{"formula": "Si DB with three O nearest neighbours near the Si(001)/SiO₂ interface (model #2)", "case": "2.6 Å into the amorphous SiO2 from interface 1, total charge 0, reaction: Si• + NH3 → Si-NH2 + H", "xc": "r2SCAN+rVV10", "remark": "one path at one site in one model; the released atom ends up bonded, not free; an end point may not be fully relaxed; not checked against measurements", "energy of the initial state relative to the neutral dangling bond alone and NH3 in the gas [eV]": 0.07}
{"formula": "unsaturated Si bond (backing atoms Ge, Ge, Si) in the vicinity of the boundary between HfO₂/SiO₂ and Si₀.₇₅Ge₀.₂₅(001) constrained to the Si in-plane lattice parameter", "case": "0.6 Å into the Si0.75Ge0.25 from interface 4, the lower (001) face of Si0.75Ge0.25 against SiO2, total charge 0, reaction: Si• + NH3 → Si-NH2 + H", "xc": "HSE", "remark": "one path at one site in one model; the bonds that change differ from those named; the released atom ends up bonded, not free; not checked against measurements", "energy of the initial state relative to the neutral dangling bond alone and NH3 in the gas [eV]": 0.18, "energy of the transition state relative to the neutral dangling bond alone and NH3 in the gas [eV]": 1.55, "energy of the final state relative to the neutral dangling bond alone and NH3 in the gas [eV]": 1.04}